{"formula": "gaseous B(CF3)3", "case": "name: tris(trifluoromethyl)borane", "xc": "G0W0@ωB97X-D3(BJ)//ωB97X-D3(BJ)", "remark": "not checked against measurements", "binding energy of occupied level 6, counted from the highest, with levels of like energy grouped [eV]": 20.3, "binding energy of occupied level 7, counted from the highest, with levels of like energy grouped [eV]": 20.9, "binding energy of occupied level 8, counted from the highest, with levels of like energy grouped [eV]": 21.1, "binding energy of occupied level 9, counted from the highest, with levels of like energy grouped [eV]": 22.2, "binding energy of occupied level 10, counted from the highest, with levels of like energy grouped [eV]": 24.3, "binding energy of occupied level 11, counted from the highest, with levels of like energy grouped [eV]": 25.3}
{"formula": "gaseous BMe3", "case": "name: trimethylborane", "xc": "G0W0@ωB97X-D3(BJ)//ωB97X-D3(BJ)", "remark": "not checked against measurements", "binding energy of occupied level 6, counted from the highest, with levels of like energy grouped [eV]": 22.0, "binding energy of occupied level 7, counted from the highest, with levels of like energy grouped [eV]": 23.3}